Simulation summary

| Crystal | System | Functional | Remark | Result |
|---|---|---|---|---|
| t-Hf0.5Zr0.5O2 (110) slab in vacuum (P42/nmc, 6 cation layers) | indexed on a 3.6 × 3.6 × 5.2 Å cell, Hf and Zr in alternate planes, with 1 × (3 O replaced by 2 N) on each face per 26 Å² cell | r2SCAN on r2SCAN+rVV10 geometries | not checked against measurements; the film left that phase as it relaxed, and what it became depends on the search | excess energy per surface area (mean of both faces, relative to the crystal and free NH3 and H2O at 0 K) 4.560 J/m²; energy relative to the bulk monoclinic (P21/c) phase and free NH3 and H2O at 0 K 1358.1 meV per cation; energy change from the bare film (per 3 O replaced by 2 N, taking up NH3 and giving off H2O, negative if favorable) 4.321 eV; magnitude of the difference between its faces' vacuum levels 0.04 eV |
| freestanding HfO2 membrane with (011) faces and 8 cation layers, derived from the polar oIII polymorph (Pca2_1) | bulk P along [001], NH-substituted surfaces (1 O replaced per 37 Å² on each) | one-shot HSE06 on r2SCAN+rVV10 orbitals and geometries | not checked against measurements; includes the effect of the field from its faces' net charge; it may have no barrier to the lower form; only metastable | excess energy per surface area (mean of both faces, relative to the crystal and free NH3 and H2O at 0 K) 2.152 J/m²; energy relative to the bulk monoclinic (P21/c) phase and free NH3 and H2O at 0 K 695.4 meV per cation |
| freestanding ZrO2 membrane with (001) faces and 6 cation layers, derived from the polar oIII polymorph (Pca2_1) | polar axis [001], 1 NH3 added to each side of the 27 Å² surface cell, positive and negative refer to the as-cut polarization | PBEsol on r2SCAN+rVV10 geometries | not checked against measurements; the film left that phase as it relaxed, and what it became depends on the search | excess energy per surface area (mean of both faces, relative to the crystal and free NH3 at 0 K) 0.692 J/m²; energy relative to the bulk monoclinic (P21/c) phase and free NH3 at 0 K 244.4 meV per cation |